DFT results

Formula  Theory  Remark  Result
amorphous Si16Se84  r²SCAN+rVV10  a learned potential made the glass  density 3.725 g/cm³; Young's modulus 10.7 GPa; mean coordination 2.32; mean bond length 2.322 Å; formation energy -0.150 eV/atom
S-Si glass (49 at.% Si, balance S)  DFT-r2SCAN  a learned potential made the glass  static dielectric constant 7.00
Se-Te-Ge-Si glass (24 at.% Te, 20 at.% Ge and 14 at.% Si, balance Se)  DFT-r2SCAN  a learned potential made the glass  static dielectric constant 12.1
HZO glass (Hf:Zr = 94:6)  r²SCAN with HSE06's shift  a learned potential made the glass  calculated Tauc gap 5.35 eV; refractive index at 633 nm 2.106
amorphous Hf51Zr29Lu12Si8 oxynitride with 29% N  r²SCAN+rVV10  a learned potential made the glass  density 7.968 g/cm³; Young's modulus 139 GPa; mean coordination of the cations 5.96; mean bond length 2.124 Å; formation energy -3.02 eV/atom
Ge-Te-Se-Sb glass (24 at.% Te, 18 at.% Se and 14 at.% Sb, balance Ge)  r²SCAN with HSE06's shift  a learned potential made the glass  refractive index at 1550 nm 4.776
amorphous Ge45As17Se38  r²SCAN with HSE06's shift  a learned potential made the glass  refractive index at 1550 nm 3.843
amorphous La75Mg25 oxide  DFT-r2SCAN  a learned potential made the glass  static dielectric constant 24.1
tantalum titanium oxide glass (Ta0.61Ti0.39O2.305)  r²SCAN with HSE06's shift  a learned potential made the glass  calculated Tauc gap 4.30 eV; refractive index at 633 nm 2.204
Ta-Zr-O glass (cation ratio Ta:Zr = 87:13)  r²SCAN with HSE06's shift  a learned potential made the glass  calculated Tauc gap 4.72 eV; refractive index at 633 nm 2.112
Si15.6Hf15.2Zr7.2O33.4N28.5 glass  DFT-r2SCAN  a learned potential made the glass  static dielectric constant 17.3
amorphous Ga15Ge13Te72  r²SCAN with HSE06's shift  a learned potential made the glass  refractive index at 1550 nm 4.136
Te-Se-Ge-As glass (29 at.% Se, 15 at.% Ge and 10 at.% As, balance Te)  r²SCAN with HSE06's shift  a learned potential made the glass; this method failed a lab check: Tauc gap, between like materials  calculated Tauc gap 0.923 eV
Si22.3Al17.5O39.2N21.1 glass  DFT-r2SCAN  a learned potential made the glass  static dielectric constant 7.26
Ge-Te-As glass (39 at.% Te and 20 at.% As, balance Ge)  r²SCAN with HSE06's shift  a learned potential made the glass  refractive index at 1550 nm 4.530
C:H glass (30 at.% H, 2.146 g/cm3)  r²SCAN+rVV10  a learned potential made the glass  Young's modulus 214 GPa; mean coordination 3.32; mean bond length 1.460 Å; formation energy 0.277 eV/atom; pressure 8.3 GPa
tin indium aluminum oxide glass (Sn0.62In0.27Al0.11O1.81)  r²SCAN+rVV10  a learned potential made the glass  density 6.363 g/cm³; Young's modulus 123 GPa; mean coordination of the cations 5.67; mean bond length 2.069 Å; formation energy -1.90 eV/atom
amorphous Zn80Si20 oxide  r²SCAN with HSE06's shift  a learned potential made the glass  refractive index at 633 nm 1.880
hafnium titanium zinc oxide glass (Hf0.67Ti0.27Zn0.06O1.94)  DFT-r2SCAN  a learned potential made the glass  static dielectric constant 20.9
amorphous Al54Zr46 oxide  r²SCAN with HSE06's shift  a learned potential made the glass  calculated Tauc gap 5.41 eV; refractive index at 633 nm 1.966
Si29.4Al10.9O29.3N30.5 glass  r²SCAN with HSE06's shift  a learned potential made the glass  calculated Tauc gap 5.20 eV; refractive index at 633 nm 1.815
Si32.9Ca8.2O28.2N30.6 glass  r²SCAN with HSE06's shift  a learned potential made the glass  calculated Tauc gap 4.94 eV; refractive index at 633 nm 1.819
Ta-Zr-O glass (cation ratio Ta:Zr = 84:16)  r²SCAN+rVV10  a learned potential made the glass  density 7.304 g/cm³; Young's modulus 95.2 GPa; mean coordination of the cations 5.75; mean bond length 1.985 Å; formation energy -3.11 eV/atom
S-Ge-As-Se glass (31 at.% Ge, 27 at.% As and 4.6 at.% Se, balance S)  DFT-HSE06  a learned potential made the glass  calculated gap without tail states 1.96 eV